Simulation summary

compound; symmetry; theory; bulk modulus K [GPa]
AgHg2GaSe3S; Cm; PET-OMat-S (machine-learned potential); 46
In3LaY2Ga3; Amm2; PET-OMAD-S (machine-learned potential); 64
tetragonal Bi4TeY5; I4/m; PET-OMat-S (machine-learned potential); 52
Na2AgCl3; Fmmm; DFT (PBEsol); 34
rhombohedral Cd3SSe4Zn2; R3m; Stillinger-Weber (force field); 60
monoclinic Pd5Pt2; C2/m; PET-OMAD-S (machine-learned potential); 224
orthorhombic Cd2MgSSe2; Cmc21; DFT (PBEsol); 53
orthorhombic AlGePt4Sc2; Amm2; DFT (PBEsol); 170
cubic NiY2Zn; Fm-3m; hybrid DFT (HSE06); 73
rhombohedral F6RuTl; R-3m; DFT (PBEsol); 17
ZrTi3Nb2Sb2; I4mm; DFT (PBEsol); 136
triclinic CoF8MgZn2; P-1; MACE-MPA-0 (machine-learned potential); 95